{"compound": "wurtzite GaN alloyed with Mg and Zr at 8.33% and 8.33% of the cation sites, respectively", "system": "(0001) film, 0% epitaxial strain, one Ga40Mg4Zr4N48 SQS supercell, single-domain state", "method": "r2SCAN", "remark": "not checked against measurements", "piezoelectric stress coefficient e33 [C/m²]": 1.18, "piezoelectric stress coefficient e31 [C/m²]": -0.47, "piezoelectric stress coefficient e15 [C/m²]": -0.28, "clamped-film piezoelectric coefficient e31,f [C/m²]": -0.85}
{"compound": "Ca-doped polar orthorhombic ZrO2 (Pca2₁) with Ca on 3.12% of cation sites and charge-compensating vacancies on 1.56% of O sites", "system": "(111) film, -3% biaxial strain, Zr31CaO63 SQS cell, single domain, axis 1 = long axis, axis 3 ∥ P (fluorite reference)", "method": "r2SCAN", "remark": "not checked against measurements", "piezoelectric stress coefficient e33 [C/m²]": -2.45, "piezoelectric stress coefficient e31 [C/m²]": -0.95, "piezoelectric stress coefficient e32 [C/m²]": -2.45, "piezoelectric stress coefficient e15 [C/m²]": -0.10, "piezoelectric stress coefficient e24 [C/m²]": 0.79}
{"compound": "wurtzite GaN alloyed with Ca and Ge at 25% and 25% of the cation sites, respectively", "system": "fully relaxed, single Ga24Ca12Ge12N48 SQS, single domain", "method": "LDA", "remark": "not checked against measurements", "piezoelectric stress coefficient e33 [C/m²]": 1.17, "piezoelectric stress coefficient e31 [C/m²]": -0.48, "piezoelectric stress coefficient e15 [C/m²]": -0.28, "clamped-film piezoelectric coefficient e31,f [C/m²]": -1.00}
{"compound": "Fe-doped polar orthorhombic HfO2 (Pca2₁) with Fe on 18.8% of cation sites and charge-compensating vacancies on 4.69% of O sites", "system": "σ = 0, Hf26Fe6O61 SQS (one configuration), monodomain, direction 1 = longest axis, direction 3 = +P defined from the fluorite structure", "method": "r2SCAN+rVV10", "remark": "not checked against measurements", "piezoelectric stress coefficient e33 [C/m²]": -1.52, "piezoelectric stress coefficient e31 [C/m²]": -1.63, "piezoelectric stress coefficient e32 [C/m²]": -1.43, "piezoelectric stress coefficient e15 [C/m²]": -0.11, "piezoelectric stress coefficient e24 [C/m²]": 0.53}
{"compound": "oxygen-doped wurtzite Al0.75Sc0.25N (6.25% of the anion sites) with 2.08% compensating cation vacancies", "system": "(0001) film, -1% epitaxial strain, one Al35Sc12N45O3 SQS supercell, single-domain state", "method": "r2SCAN", "remark": "not checked against measurements", "piezoelectric stress coefficient e33 [C/m²]": 1.74, "piezoelectric stress coefficient e31 [C/m²]": -0.69, "piezoelectric stress coefficient e15 [C/m²]": -0.32, "clamped-film piezoelectric coefficient e31,f [C/m²]": -1.45}
{"compound": "wurtzite-type AlN with yttrium substituted on 33.3% of the cation sites", "system": "(0001) film, +2% epitaxial strain, one Al32Y16N48 SQS supercell, single-domain state", "method": "LDA", "remark": "not checked against measurements", "piezoelectric stress coefficient e33 [C/m²]": 2.63, "piezoelectric stress coefficient e31 [C/m²]": -0.74, "piezoelectric stress coefficient e15 [C/m²]": -0.29, "clamped-film piezoelectric coefficient e31,f [C/m²]": -2.32}
{"compound": "Er-doped polar orthorhombic HfO2 (Pca2₁) with Er on 6.25% of cation sites and charge-compensating vacancies on 1.56% of O sites", "system": "σ = 0, Hf30Er2O63 SQS (one configuration), monodomain, direction 1 = longest axis, direction 3 = +P defined from the fluorite structure", "method": "LDA", "remark": "not checked against measurements", "piezoelectric stress coefficient e33 [C/m²]": -1.39, "piezoelectric stress coefficient e31 [C/m²]": -1.02, "piezoelectric stress coefficient e32 [C/m²]": -1.30, "piezoelectric stress coefficient e15 [C/m²]": -0.11, "piezoelectric stress coefficient e24 [C/m²]": 0.69}
{"compound": "wurtzite AlN alloyed with Zn and Hf at 8.33% and 8.33% of the cation sites, respectively", "system": "(0001) film, +3% epitaxial strain, one Al40Zn4Hf4N48 SQS supercell, single-domain state", "method": "r2SCAN", "remark": "not checked against measurements", "piezoelectric stress coefficient e33 [C/m²]": 2.44, "piezoelectric stress coefficient e31 [C/m²]": -0.45, "piezoelectric stress coefficient e15 [C/m²]": -0.10, "clamped-film piezoelectric coefficient e31,f [C/m²]": -1.56}
{"compound": "wurtzite AlN alloyed with Mg and Ti at 16.7% and 16.7% of the cation sites, respectively", "system": "(0001) film, -2% epitaxial strain, one Al32Mg8Ti8N48 SQS supercell, single-domain state", "method": "r2SCAN+rVV10", "remark": "not checked against measurements", "piezoelectric stress coefficient e33 [C/m²]": 1.34, "piezoelectric stress coefficient e31 [C/m²]": -0.68, "piezoelectric stress coefficient e15 [C/m²]": -0.37, "clamped-film piezoelectric coefficient e31,f [C/m²]": -1.20}
{"compound": "wurtzite-type AlN with antimony substituted on 16.7% of the cation sites", "system": "fully relaxed, single Al40Sb8N48 SQS, single domain", "method": "HSE06", "remark": "not checked against measurements", "piezoelectric stress coefficient e33 [C/m²]": 1.03, "piezoelectric stress coefficient e31 [C/m²]": -0.08, "piezoelectric stress coefficient e15 [C/m²]": -0.12, "clamped-film piezoelectric coefficient e31,f [C/m²]": -0.38}
{"compound": "o-Hf0.5Zr0.5O2 (Pca2₁, polar) with 6.25% of O sites vacant and uncompensated", "system": "σ = 0, Hf16Zr16O60 SQS (one configuration), monodomain, direction 1 = longest axis, direction 3 = +P defined from the fluorite structure", "method": "r2SCAN", "remark": "not checked against measurements", "piezoelectric stress coefficient e33 [C/m²]": -1.98, "piezoelectric stress coefficient e31 [C/m²]": -1.45, "piezoelectric stress coefficient e32 [C/m²]": -1.51, "piezoelectric stress coefficient e15 [C/m²]": -0.23, "piezoelectric stress coefficient e24 [C/m²]": 0.67}
{"compound": "polar orthorhombic HfO2 (space group Pca2_1) with 6.25% of the cations replaced by Al and 6.25% by Nb", "system": "σ = 0, Hf28Al2Nb2O64 SQS (one configuration), monodomain, direction 1 = longest axis, direction 3 = +P defined from the fluorite structure", "method": "r2SCAN", "remark": "not checked against measurements", "piezoelectric stress coefficient e33 [C/m²]": -1.57, "piezoelectric stress coefficient e31 [C/m²]": -2.91, "piezoelectric stress coefficient e32 [C/m²]": -1.77, "piezoelectric stress coefficient e15 [C/m²]": -0.53, "piezoelectric stress coefficient e24 [C/m²]": 0.68}
{"compound": "B-doped polar orthorhombic HfO2 (Pca2₁) with B on 6.25% of cation sites and charge-compensating vacancies on 1.56% of O sites", "system": "σ = 0, Hf30B2O63 SQS (one configuration), monodomain, direction 1 = longest axis, direction 3 = +P defined from the fluorite structure", "method": "PBEsol", "remark": "not checked against measurements", "piezoelectric stress coefficient e33 [C/m²]": -1.16, "piezoelectric stress coefficient e31 [C/m²]": -1.38, "piezoelectric stress coefficient e32 [C/m²]": -1.23, "piezoelectric stress coefficient e15 [C/m²]": -0.12, "piezoelectric stress coefficient e24 [C/m²]": 0.52}
{"compound": "Gd,Si-codoped polar orthorhombic (Pca2_1) HfO2 with Gd on 6.25% and Si on 3.12% of the cation sites and compensating vacancies on 1.56% of the O sites", "system": "σ = 0, Hf29Gd2SiO63 SQS (one configuration), monodomain, direction 1 = longest axis, direction 3 = +P defined from the fluorite structure", "method": "LDA", "remark": "not checked against measurements", "piezoelectric stress coefficient e33 [C/m²]": -0.75, "piezoelectric stress coefficient e31 [C/m²]": -0.37, "piezoelectric stress coefficient e32 [C/m²]": -0.86, "piezoelectric stress coefficient e15 [C/m²]": 0.21, "piezoelectric stress coefficient e24 [C/m²]": 0.87}
{"compound": "cation-deficient wurtzite Zn0.67Mg0.33O with 4.17% of cation sites vacant to compensate Al on 8.33% of cation sites", "system": "fully relaxed, single Zn26Mg16Al4O48 SQS, single domain", "method": "PBEsol", "remark": "not checked against measurements", "piezoelectric stress coefficient e33 [C/m²]": 1.66, "piezoelectric stress coefficient e31 [C/m²]": -0.61, "piezoelectric stress coefficient e15 [C/m²]": -0.44, "clamped-film piezoelectric coefficient e31,f [C/m²]": -1.67}
{"compound": "wurtzite-type GaN with indium substituted on 33.3% of the cation sites", "system": "(0001) film, +3% epitaxial strain, one Ga32In16N48 SQS supercell, single-domain state", "method": "r2SCAN", "remark": "not checked against measurements", "piezoelectric stress coefficient e33 [C/m²]": 1.35, "piezoelectric stress coefficient e31 [C/m²]": -0.20, "piezoelectric stress coefficient e15 [C/m²]": -0.17, "clamped-film piezoelectric coefficient e31,f [C/m²]": -0.64}
{"compound": "Gd-doped polar orthorhombic HfO2 (Pca2₁) with Gd on 6.25% of cation sites and charge-compensating vacancies on 1.56% of O sites", "system": "(001) film, +2% biaxial strain, Hf30Gd2O63 SQS cell, single domain, axis 1 = long axis, axis 3 ∥ P (fluorite reference)", "method": "r2SCAN+rVV10", "remark": "not checked against measurements", "piezoelectric stress coefficient e33 [C/m²]": -2.04, "piezoelectric stress coefficient e31 [C/m²]": -2.82, "piezoelectric stress coefficient e32 [C/m²]": -1.80, "piezoelectric stress coefficient e15 [C/m²]": -0.56, "piezoelectric stress coefficient e24 [C/m²]": 0.40}
{"compound": "wurtzite-type ZnO with calcium substituted on 4.17% of the cation sites", "system": "fully relaxed, single Zn46Ca2O48 SQS, single domain", "method": "HSE06", "remark": "not checked against measurements", "piezoelectric stress coefficient e33 [C/m²]": 1.22, "piezoelectric stress coefficient e31 [C/m²]": -0.57, "piezoelectric stress coefficient e15 [C/m²]": -0.43, "clamped-film piezoelectric coefficient e31,f [C/m²]": -1.19}
{"compound": "wurtzite GaN alloyed with Li and Zr at 12.5% and 25% of the cation sites, respectively", "system": "fully relaxed, single Ga30Zr12Li6N48 SQS, single domain", "method": "PBEsol", "remark": "not checked against measurements", "piezoelectric stress coefficient e33 [C/m²]": 2.87, "piezoelectric stress coefficient e31 [C/m²]": -0.53, "piezoelectric stress coefficient e15 [C/m²]": -0.22, "clamped-film piezoelectric coefficient e31,f [C/m²]": -2.36}
{"compound": "wurtzite GaN alloyed with Mg and Zr at 16.7% and 16.7% of the cation sites, respectively", "system": "(0001) film, +2% epitaxial strain, one Ga32Mg8Zr8N48 SQS supercell, single-domain state", "method": "r2SCAN+rVV10", "remark": "not checked against measurements", "piezoelectric stress coefficient e33 [C/m²]": 2.43, "piezoelectric stress coefficient e31 [C/m²]": -0.37, "piezoelectric stress coefficient e15 [C/m²]": -0.17, "clamped-film piezoelectric coefficient e31,f [C/m²]": -1.61}
{"compound": "Sr-doped polar orthorhombic Hf0.75Zr0.25O2 (Pca2₁) with Sr on 3.12% of cation sites and charge-compensating vacancies on 1.56% of O sites", "system": "σ = 0, Hf23Zr8SrO63 SQS (one configuration), monodomain, direction 1 = longest axis, direction 3 = +P defined from the fluorite structure", "method": "r2SCAN+rVV10", "remark": "not checked against measurements", "piezoelectric stress coefficient e33 [C/m²]": -1.47, "piezoelectric stress coefficient e31 [C/m²]": -1.45, "piezoelectric stress coefficient e32 [C/m²]": -1.64, "piezoelectric stress coefficient e15 [C/m²]": -0.23, "piezoelectric stress coefficient e24 [C/m²]": 0.58}
{"compound": "wurtzite GaN alloyed with Mg and Hf at 16.7% and 16.7% of the cation sites, respectively", "system": "(0001) film, -2% epitaxial strain, one Ga32Mg8Hf8N48 SQS supercell, single-domain state", "method": "r2SCAN+rVV10", "remark": "not checked against measurements", "piezoelectric stress coefficient e33 [C/m²]": 1.08, "piezoelectric stress coefficient e31 [C/m²]": -0.63, "piezoelectric stress coefficient e15 [C/m²]": -0.41, "clamped-film piezoelectric coefficient e31,f [C/m²]": -1.05}
{"compound": "Zn-doped polar orthorhombic Hf0.5Zr0.5O2 (Pca2₁) with Zn on 3.12% of cation sites and charge-compensating vacancies on 1.56% of O sites", "system": "(001) film, 0% biaxial strain, Zr16Hf15ZnO63 SQS cell, single domain, axis 1 = long axis, axis 3 ∥ P (fluorite reference)", "method": "r2SCAN+rVV10", "remark": "not checked against measurements", "piezoelectric stress coefficient e33 [C/m²]": -1.39, "piezoelectric stress coefficient e31 [C/m²]": -1.53, "piezoelectric stress coefficient e32 [C/m²]": -1.67, "piezoelectric stress coefficient e15 [C/m²]": -0.21, "piezoelectric stress coefficient e24 [C/m²]": 0.65}
{"compound": "polar orthorhombic ZrO2 (space group Pca2_1) with 6.25% of the cations replaced by Gd and 6.25% by Ta", "system": "σ = 0, Zr28Gd2Ta2O64 SQS (one configuration), monodomain, direction 1 = longest axis, direction 3 = +P defined from the fluorite structure", "method": "LDA", "remark": "not checked against measurements", "piezoelectric stress coefficient e33 [C/m²]": -1.84, "piezoelectric stress coefficient e31 [C/m²]": -1.27, "piezoelectric stress coefficient e32 [C/m²]": -1.69, "piezoelectric stress coefficient e15 [C/m²]": -0.17, "piezoelectric stress coefficient e24 [C/m²]": 0.82}